Calculated properties

r2SCAN+rVV10 predicts that Cs$_2$O (P$\bar{3}$1m) has a net moment of 0.00 μB per atom.
r²SCAN predicts that Al$_6$B$_{19}$O$_{30}$N$_5$ (R3m) has a net moment of 0.00 μB per atom.
r²SCAN gives NbSe (P$\bar{6}$m2) a net moment of 0.00 μB per atom.
r²SCAN predicts that CsNi$_2$P$_2$ (I4/mmm) has a net moment of 0.00 μB per atom.
r²SCAN predicts that BaPd$_3$In$_2$ (P6mm) has a net moment of 0.00 μB per atom.
GGA-PBEsol gives Y$_6$Ir$_2$Br$_7$ (C2/m) a net moment of 0.00 μB per atom.
r²SCAN predicts that YbZnGe (P6$_3$mc) has a net moment of 0.00 μB per atom.
r2SCAN+rVV10 predicts that RbIO3 (R3m) has a net moment of 0.00 μB per atom.
r²SCAN predicts that MgIrAl$_2$ (P4$_2$/mnm) has a net moment of 0.00 μB per atom.
r²SCAN gives Cu4PS (P4/mmm) a net moment of 0.00 μB per atom.
r²SCAN predicts that K$_2$HgTiO$_4$ (Amm2) has a net moment of 0.00 μB per atom.
GGA-PBE predicts that TcSn$_2$ (I4/mcm) has a net moment of 0.00 μB per atom.